DFT results

| Crystal | Symmetry | Theory | Result |
|---|---|---|---|
| BaSi₂P₂ | P4₂mc, No. 105 | r2SCAN | m_e* (DOS) 1.5 mₑ; effective density of states at the conduction band edge at 300 K 4.6e+19 cm⁻³; energy separation to the next conduction band 0.17 eV; effective hole mass 0.35 mₑ; valence-band density-of-states effective mass 0.33 mₑ; effective valence band density of states (300 K) 4.8e+18 cm⁻³ |
| Ge(SO4)2 | R3 | r²SCAN+SOC | VB spin splitting 4 meV; spin splitting of the conduction band 0.00 meV |
| YAg₅Te₄ | Immm, No. 71 | r²SCAN+rVV10 | minimum Ag–Te interatomic distance 2.80 angstrom; minimum Y–Te interatomic distance 3.12 angstrom |
| Cs3Tm3PuS8 | R-3m | r²SCAN+rVV10 | effective valence band density of states (300 K) 6.8e+19 cm⁻³; energy separation to the next valence band of the same spin 0.00 eV; absolute energy difference between the majority- and minority-spin VBMs 0.42 eV |
| YNiRu₂C | P4/mmm, No. 123 | r2SCAN | average Y Bader charge 1.63 e; average Ni Bader charge 0.02 e; average Ru Bader charge -0.28 e; average C Bader charge -1.09 e |
| Mn₃Pa₂O₈ | C2/m, No. 12 | HSE06 | calculated electronic band gap 2.6 eV |
| ZrNiB4 | Cmmm | r2SCAN | nearest-neighbour spacing d(B–B) 1.70 angstrom; minimum Ni–B interatomic distance 2.18 angstrom; minimum Zr–B interatomic distance 2.51 angstrom |
| Y₂AlGe₃ | Pnma, No. 62 | r2SCAN | mean Bader atomic volume of yttrium 16.2 Å^3; mean Bader atomic volume of aluminum 10.0 Å^3; mean Bader atomic volume of germanium 28.1 Å^3 |